Calculated properties

According to DD-r2SCANH, Sn2AgYS4 (space group P2/m, No. 10) (uniaxially strained by -2% along [001]) has a calculated E_g^dir of 1.352 eV.
At the GW (G0W0@HSE06) level, B4P3N (space group Imm2, No. 44) (biaxially strained by +3% in the (010) plane) shows a calculated E_g^dir of 1.504 eV.
At the HSE06 level, GaNaO2 (space group I-42d, No. 122) (biaxially strained by -3% in the (100) plane) shows a calculated E_g^dir of 4.586 eV.
At the HSE06 level, Na4AuCl3 (space group Pm-3m) shows a calculated E_g^dir of 4.201 eV.
According to rMS-RPBEl, SnMg3SrN4 (space group Cm, No. 8) has a calculated E_g^dir of 1.025 eV.
At the WC level, B2NP (space group R3m, No. 160) shows a calculated E_g^dir of 1.410 eV.
According to HSE12s, Y2O2ClI (space group P4mm, No. 99) (same cell size and shape as La2O2ClI) has a calculated E_g^dir of 4.595 eV.
According to HSE06, Mg3HgS4 (space group P-43m) (+3% biaxial strain in the (110) plane) has a calculated E_g^dir of 2.666 eV.
At the r2SCAN0 level, AlGaIn2As4 (space group P-4m2, No. 115) shows a calculated E_g^dir of 2.037 eV.
As measured, unstrained ZnS (sphalerite, F-43m) has a band gap of 3.6 eV (at Γ). At the DD-PBE0 level, zinc-blende ZnS (space group F-43m) (-2% biaxial strain in the (110) plane) shows a calculated E_g^dir of 3.398 eV.
At the r2SCAN0 level, MgZn3S3Te (space group P3m1) shows a calculated E_g^dir of 2.442 eV.
At the DD-PBE0 level, ZrGeO4 (space group Cmmm, No. 65) shows a calculated E_g^dir of 3.559 eV.
According to r²SCAN, HgSnCs2Br6 (space group R-3, No. 148) (biaxially strained by +1.2% in the (0001) plane) has a calculated E_g^dir of 1.205 eV.
At the TASK level, KB2TaO6 (space group R-3, No. 148) shows a calculated E_g^dir of 4.680 eV.
According to sX-LDA, B3P2Sb (space group P3m1) (-0.75% biaxial strain in the (0001) plane) has a calculated E_g^dir of 1.985 eV.
According to r²SCAN, AlPTeSe3 (space group P1) has a calculated E_g^dir of 1.384 eV.